Computed values

[HISS] TaRuRhNi in Pmmm: electronic DOS in a window of about ±0.2 eV centered on the Fermi energy = 0.331 states/eV per atom, mean Fermi velocity ⟨vF⟩ = 6.048 10⁵ m/s